A Ti atom (in I3Ti; bonded to 3 I, and to 2 O of the surface) of reacted TiI4 (split into I3Ti (on O and Zr) and I (on Zr)) on bare monoclinic ZrO2(-111) (coverage 0.75 per nm²) was studied in r²SCAN+rVV10 (remark: other products may be lower), where its shortest bond length Ti-I equals 2.64 Å, its longest bond length Ti-I equals 2.94 Å, its shortest bond length Ti-O (to the surface) equals 1.76 Å, its longest bond length Ti-O (to the surface) equals 1.84 Å and its height above the adsorbate-free surface's top heavy atom equals 1.3 Å.